Calculated properties

compound & case & functional & remark & initial-state In 1s binding energy relative to the average for indium in the defect-free film [eV] & ΔEB(In 1s, initial state) with respect to the same site in the defect-free cell [eV] \\
\hline
low-density amorphous InGaZnO4 (5.24 g/cm³) & In atom (bonded to 5 O; 3.67 Å from the defect) at interstitial H (charge +1; as a hydroxyl; nearest metals Zn at 2.4 Å, In at 2.5 Å, In at 2.7 Å, In at 2.7 Å and Zn at 3.6 Å) & r2SCAN meta-GGA & not checked against measurements; a learned potential made the glass; without the cell's charged background, about 0.2 eV higher per unit of positive charge; with the core hole its sign may differ & -0.07 & 0.40 \\
amorphous oxide with a metal composition of In:Ga:Zn = 5:1:3 & In atom (bonded to 6 O; 3.79 Å from the defect) at an O vacancy (charge +2; the missing O was bonded to 3 In and 1 Zn; nearest metals In at 2.3 Å, In at 2.7 Å, Zn at 2.7 Å, In at 2.8 Å and In at 3.4 Å) & r2SCAN meta-GGA & not checked against measurements; a learned potential made the glass; includes a lasting rearrangement of the glass; without the cell's charged background, about 0.2 eV higher per unit of positive charge; with the core hole its sign may differ & 0.06 & -0.13 \\
amorphous In-Ga-Zn oxide (In:Ga:Zn = 4:2:3) & In atom (bonded to 6 O; 2.67 Å from the defect) at interstitial H (charge +1; as a hydroxyl; nearest metals In at 2.7 Å, Ga at 2.7 Å, In at 2.8 Å, In at 2.8 Å and Ga at 3.2 Å) & r2SCAN meta-GGA & not checked against measurements; a learned potential made the glass; without the cell's charged background, about 0.2 eV higher per unit of positive charge; with the core hole its sign may differ & 0.19 & 0.23 \\
In2O3 (amorphous) & In atom (bonded to 5 O; 2.17 Å from the defect) at an O vacancy (charge +2; the missing O was bonded to 4 In; nearest metals In at 2.1 Å, In at 2.2 Å, In at 2.3 Å, In at 2.7 Å and In at 3.5 Å) & r2SCAN meta-GGA & not checked against measurements; a learned potential made the glass; the structure isn't a minimum in HSE06; includes a lasting rearrangement of the glass; without the cell's charged background, about 0.2 eV higher per unit of positive charge; with the core hole its sign may differ & 0.01 & 0.21 \\
amorphous In-Ga-Zn oxide (In:Ga:Zn = 4:1:1) & In atom (bonded to 5 O; 3.88 Å from the defect) at interstitial H (charge -1; as a hydroxyl; nearest metals In at 2.4 Å, In at 2.4 Å, In at 2.5 Å, In at 2.9 Å and Ga at 3.0 Å) & r2SCAN meta-GGA & not checked against measurements; a learned potential made the glass; metals trap two of the electrons, and in HSE06 such forms are almost never as stable as charge +1; includes a lasting rearrangement of the glass; without the cell's charged background, about 0.2 eV higher per unit of positive charge; with the core hole its sign may differ & 0.09 & 0.12 \\
amorphous oxide with a metal composition of In:Ga:Zn = 2:1:1 & In atom (neighbours O at 2.04, 2.04, 2.18, 2.18 and 2.29 Å; nearest metal Zn at 2.92 Å; 2.57 Å from the defect) at interstitial H (charge +1; as a hydroxyl; nearest metals In at 2.6 Å, Ga at 2.6 Å, In at 2.7 Å, Ga at 2.8 Å and In at 2.8 Å) & r2SCAN meta-GGA & not checked against measurements; a learned potential made the glass; without the cell's charged background, about 0.2 eV higher per unit of positive charge; with the core hole its sign may differ & 0.55 & 0.45 \\
a-In-Ga-O (cation ratio In:Ga = 3:1) & In atom (bonded to 6 O; 3.31 Å from the defect) at an O vacancy holding two H (charge +2; as one H on metal and a hydroxyl; the missing O was bonded to 3 In; nearest metals In at 1.8 Å, In at 2.2 Å, In at 2.3 Å, In at 3.7 Å and In at 3.7 Å) & r2SCAN meta-GGA & not checked against measurements; a learned potential made the glass; without the cell's charged background, about 0.2 eV higher per unit of positive charge; with the core hole its sign may differ & 0.41 & 0.13 \\
amorphous In-Ga-Zn oxide (In:Ga:Zn = 2:1:2) & In atom (bonded to 5 O; 3.33 Å from the defect) at an O vacancy holding one H (charge +1; as H on metal; the missing O was bonded to 2 Ga and 1 Zn; nearest metals Ga at 1.8 Å, Zn at 2.1 Å, Ga at 2.3 Å, Zn at 2.9 Å and In at 3.2 Å) & r2SCAN meta-GGA & not checked against measurements; a learned potential made the glass; without the cell's charged background, about 0.2 eV higher per unit of positive charge; with the core hole its sign may differ & 0.37 & -0.06 \\
amorphous oxide with a metal composition of In:Ga:Zn = 10:1:1 & In atom (bonded to 5 O and 1 H; to 6 O without the defect; 2.14 Å from the defect) at an O vacancy holding one H (charge -1; as H on metal; the missing O was bonded to 4 In; nearest metals In at 2.2 Å, In at 2.2 Å, In at 2.2 Å, In at 2.3 Å and In at 3.6 Å) & r2SCAN meta-GGA & not checked against measurements; a learned potential made the glass; it may ionize in a larger cell; metals trap two of the electrons, and in HSE06 such forms are almost never as stable as charge +1; without the cell's charged background, about 0.2 eV higher per unit of positive charge; with the core hole its sign may differ & 0.19 & 0.25 \\
amorphous oxide with a metal composition of In:Ga:Zn = 5:1:6 & In atom (bonded to 6 O; 2.63 Å from the defect) at interstitial H (charge +1; as a hydroxyl; nearest metals In at 2.6 Å, In at 2.6 Å, In at 2.7 Å, In at 2.8 Å and Zn at 3.5 Å) & r2SCAN meta-GGA & not checked against measurements; a learned potential made the glass; includes a lasting rearrangement of the glass; without the cell's charged background, about 0.2 eV higher per unit of positive charge; with the core hole its sign may differ & 0.01 & 0.07 \\
amorphous In-Zn oxide (In:Zn = 1:1) & In atom (bonded to 6 O; 3.29 Å from the defect) at an O vacancy holding one H (charge +1; as H on metal; the missing O was bonded to 1 In and 3 Zn; nearest metals Zn at 1.7 Å, In at 2.2 Å, Zn at 2.4 Å, Zn at 2.5 Å and In at 3.3 Å) & r2SCAN meta-GGA & not checked against measurements; a learned potential made the glass; without the cell's charged background, about 0.2 eV higher per unit of positive charge; with the core hole its sign may differ & -0.08 & -0.14 \\
amorphous oxide with a metal composition of In:Ga:Zn = 3:1:2 & In atom (bonded to 6 O; 3.40 Å from the defect) at an O vacancy (charge 0; the missing O was bonded to 2 In and 1 Ga; nearest metals In at 1.5 Å, In at 1.6 Å, Ga at 2.9 Å, Ga at 3.1 Å and In at 3.4 Å) & r2SCAN meta-GGA & not checked against measurements; a learned potential made the glass; it may ionize in a larger cell; includes a lasting rearrangement of the glass; with the core hole its sign may differ & -0.10 & -0.28 \\